According to TASK, Si_C near the 4H-SiC(112̄0)/SiO₂ interface (6.8 Å into the 4H-SiC from interface 1, at a site bonded to 4 Si) (remark: one site in one model; one charge is only metastable; the same calculation in HSE06 missed its lab check) has a position of the +2/+1 charge transition level relative to the valence-band maximum of 4H-SiC of -0.38 eV.